Simulation summary

formula & space group & measured & method & result \\
\hline
orthorhombic Be1 N2 Si1 & Pca2$_{1}$ & Be1 N2 Si1 (wurtzite, P63mc): density 3.24 g/cm³ (calculated from lattice parameters, X-ray) & HSE & calculated minimum vertical gap between the valence and conduction bands 5.76 eV; theoretical density 3.27 g/cm3; energy relative to the most stable decomposition products -129 meV/atom \\
orthorhombic H1 In1 O5 Se1 & Pnma & - & r²SCAN & calculated minimum vertical gap between the valence and conduction bands 3.19 eV; calculated SOC-corrected band gap 3.14 eV \\
triclinic Cu4 Mo5 O17 & P-1 & - & HSE & calculated minimum vertical gap between the valence and conduction bands 1.70 eV; calculated SOC-corrected band gap 1.66 eV \\
orthorhombic Cs1 Cu1 S2 Te1 U1 & Cmcm & - & HSE & calculated minimum vertical gap between the valence and conduction bands 1.60 eV \\
trigonal ordered HfSe$_{1.75}$S$_{0.25}$ & P3m1 & - & HSE & calculated minimum vertical gap between the valence and conduction bands 1.35 eV; calculated SOC-corrected band gap 1.00 eV \\
rhombohedral Bi5 Ir3 Mo12 O48 & R3 & - & HSE & calculated minimum vertical gap between the valence and conduction bands 3.09 eV \\
monoclinic Al1 Br6 Cl2 Pa1 & Pm & - & HSE & calculated minimum vertical gap between the valence and conduction bands 3.10 eV \\
triclinic Gd2 Ge2 O7 & P1 & - & HSE & calculated minimum vertical gap between the valence and conduction bands 5.21 eV \\
tetragonal ordered Mg$_{0.5}$Cd$_{0.5}$Te$_{0.5}$S$_{0.5}$ & I4/mmm & - & r²SCAN & calculated minimum vertical gap between the valence and conduction bands 0.51 eV \\
triclinic ordered CuGaAl$_{2}$Te$_{0.5}$S$_{4.5}$ & P1 & - & HSE & calculated minimum vertical gap between the valence and conduction bands 2.94 eV; calculated SOC-corrected band gap 2.93 eV \\
tetragonal Hf1 O4 Th1 & I4$_{1}$/a & - & HSE & calculated minimum vertical gap between the valence and conduction bands 6.65 eV; calculated SOC-corrected band gap 6.49 eV \\
cubic Ga1 Li3 N2 & Ia-3 & optical gap 4.15 eV (Li3AlN2 type, 298 K, optical absorbance and photoacoustic) & HSE & calculated minimum vertical gap between the valence and conduction bands 3.74 eV \\